Simulation summary

free-standing (100) slab of tetragonal (P42/nmc) HfO₂ with 7 cation layers, indices in the a, b, c = 3.6, 3.6, 5.2 Å setting, adsorbate-free by r2SCAN+rVV10 (remark: not checked against measurements) -> polar displacement of the cations relative to the anions in the film's middle (in-plane magnitude) 0.101 Å, polar displacement of the cations relative to the anions in the film's middle (out-of-plane magnitude) 0.000 Å